## lithium magnesium hydride Li2MgH4 (P4122)
DFT (r2SCAN) results
computed least direct gap: 4.31 eV

## ZnSiN2 (Pmc21)
hybrid DFT (HSE06) results
computed least direct gap: 4.23 eV
density: 4.91 g/cm³
energy above competing phases: 55 meV/atom

## Cr4Se3S3 (R3)
hybrid DFT (HSE06) results
computed least direct gap: 1.12 eV

## CsNb(AsO4)2 (C2/m)
hybrid DFT (HSE06) results
computed least direct gap: 4.14 eV

## sodium aluminum telluride NaAlTe2 (R-3m)
r²SCAN+rVV10 results
computed least direct gap: 1.17 eV

## potassium calcium iodide KCaI3 (Cmcm)
hybrid DFT (HSE06) results
computed least direct gap: 4.77 eV
computed band gap with spin-orbit coupling: 4.31 eV

## cesium gold telluride CsAuTe (Pmma)
hybrid DFT (HSE06) results
computed least direct gap: 1.78 eV

## NbS2ICl (P-1)
hybrid DFT (HSE06) results
computed least direct gap: 2.40 eV